(110) SnHgCa2 surface in Fm-3m, #225, t_film = 16.0 Å by PBEsol (remark: doubtful: the k-mesh, or the interpolation on it, may be too coarse) -> work function Φ 3.22 eV
PbGe2Br6 in R-3m, neutral Br vacancy (site 1 of 3), 36-atom cell, from the pure elements by r2SCAN+rVV10 (remark: doubtful: the cells may differ in a second way, such as a distortion that only some of them made, so their differences needn't come from the stated change) -> ΔEf 2.76 eV
ZnHgCd2S4 in I-42m, #121 by PBEsol -> elastic Debye temperature θD 226.6 K
(010) InAg2Sr2 surface in C2/c, #15, t_film = 9.1 Å by HSE12s -> theoretical band-gap energy 0.00 eV
(0001) corundum-type In2O3 surface, t_film = 9.7 Å by WC -> electron affinity χ 5.59 eV; vs measured: In2O3 (Ia-3): electron affinity = 4.5 eV
(110) IrPbNaH6 surface in F-43m, #216, t_film = 5.2 Å by HSE06 -> IP 5.30 eV
SnSr2O4 in P4_2/ncm, #138, vanadium dopant on a tin site, 1 out of 4 by TM -> net spin magnetization integrated over the cell 1 Bohr magnetons, largest on-site spin moment 0.926 Bohr magnetons
Al2PdPtCa in P4/nmm, #129, neutral interstitial calcium (Ca_i), supercell size: 30 atoms by HSEsol -> mean density of states in a window of roughly ±0.4 eV centred on EF 0.359 states/eV per atom
Ti2Ag3LiK4S8 in P1, #1 by r2SCAN -> density ρ 3.122 g/cm³, mean nearest-neighbor separation 2.520 Å, a-axis length 7.255 Å, unit-cell parameter b 8.148 Å, lattice constant c 8.320 Å, mean nearest-neighbour (NN) distance of silver for a coordination number of 3 2.531 Å
(0001) Ru3Nb surface in P6_3/mmc, #194, t_film = 6.5 Å by rVV10 -> work function Φ 4.87 eV
CoSc2Si2 in P4/mbm, #127 by r2SCAN+rVV10 -> mean density of states in a window of roughly ±0.4 eV centred on EF 0.654 states/eV per atom
GaCo3Sc2 in R-3m, #166, neutral gallium vacancy (V_Ga), 24-atom supercell, referenced to the pure elements by r2SCAN (remark: doubtful: the cells may be in different spin or electronic states, so their differences needn't come from the stated change) -> ΔEf 0.85 eV
(110) Al4InRh5 surface in P4/mmm, #123, t_film = 8.4 Å by LDA -> mean density of states in a window of roughly ±0.2 eV centred on EF 0.457 states/eV per atom
(101) rutile-type WO2 surface, t_film = 4.7 Å by OFR2 (remark: doubtful: it includes the strain energy of another functional's geometry) -> surface formation energy 1.42 J/m²
Pt3Pd2Zn4 in P-3m1, (11-20) surface, 8.5 Å film by BLYP -> work function Φ 4.44 eV
chalcopyrite CuInS2 in I-42d, Cl substituting for S, 1 in 16 by r2SCAN -> a-axis length 5.556 Å, lattice constant c 11.25 Å, average nearest-neighbor distance at the 4-coordinate dopant site 2.759 Å, relative change in volume per atom 2.322 %
(10-10) AlGa2Pd4Sc surface in R-3m, #166, t_film = 3.8 Å by rev-vdW-DF2 -> mean density of states in a window of roughly ±0.2 eV centred on EF 0.529 states/eV per atom
FeSi-type RuSi, calcium dopant on a ruthenium site (Ca_Ru), 1 out of 16 by PET-OMAD-S (machine-learned potential) -> energy of substitution 1.99 eV
(010) Tl3SeF surface in P2_1/m, #11, t_film = 4.2 Å by r2SCAN -> surface formation energy 0.13 J/m²
BaGeO3 in P212121 by rigid-ion Morse (force field) -> mean atomic volume 17.6 Å^3/atom
MoTaHf2Si2 in Pmc2_1, #26 by HSEsol -> mean density of states in a window of roughly ±0.4 eV centred on EF 0.210 states/eV per atom
(010) WTa5 surface in Cmmm, #65, t_film = 13.8 Å by PBEsol -> work function Φ 4.85 eV
La3Ir in Pnma, (100) surface, 7.3 Å film by r2SCAN+D3(BJ) -> mean density of states in a window of roughly ±0.2 eV centred on EF 1.127 states/eV per atom
SnI2 in C2/m, #12, nanosheet, 2-layer by r2SCAN+rVV10 -> cleaving energy 0.18 J/m²
Zn5Ag4Pd in P4/mmm, #123 by MACE-MPA-0 (machine-learned potential) (remark: without LO-TO splitting) -> highest-frequency Γ mode without LO–TO splitting 149 cm^-1
Rb4SSe in R-3m, #166 by r2SCAN -> a-axis length 5.593 Å, lattice constant c 27.40 Å
(10-10) In6N3PAs2 surface in P31m, #157, t_film = 17.3 Å by LDA (remark: doubtful: it includes the strain energy of another functional's geometry) -> surface formation energy 0.24 J/m²
Ni3Cu7 in C2/m, (010) surface, 3.5 Å film by HSE06 (remark: doubtful: it includes the strain energy of another functional's geometry) -> surface formation energy 1.68 J/m²
Pt2Nb3Ta3 in R32, #155 by HSE06 (remark: doubtful: it includes the strain energy of another functional's geometry) -> ΔHf -0.52 eV per atom
FeSb2O6, slab model of the (100) surface, ca. 9 Å thick by HISS -> net magnetic moment μ 0.44 Bohr magnetons per atom
TiW2SiC4 in P3m1, #156 by PBEsol -> wavenumber of the lowest-lying optical phonon at the Brillouin zone centre (negative if imaginary) 62.85 cm^-1
rhombohedral NbLiO3 in R3c, #161 by r2SCAN -> a-axis length 5.133 Å, lattice constant c 13.88 Å; vs measured: a = 5.148 Å (single crystal)